First-principles data

HSE06 predicts that Zn incorporated on the Hf sublattice (ZnHf) in HfZrO₄ in Pc (polar orthorhombic phase, Hf and Zr in alternate (001) planes, charge -1, spin 1/2, about C1 symmetry, nucleus: Zr with 7 O at 2.01 to 2.28 Å, 2.28 Å from the atom with the most spin) (remark: this charge is never the stable one; the isotropic part is numerically unsure by about 3 MHz; the isotropic part lacks core polarization) has a ⁹¹Zr hyperfine interaction tensor eigenvalue closest to zero of 8.57 MHz, a ⁹¹Zr principal hyperfine coupling constant of intermediate magnitude of 8.86 MHz and a ⁹¹Zr hyperfine interaction tensor eigenvalue of greatest magnitude of 9.31 MHz.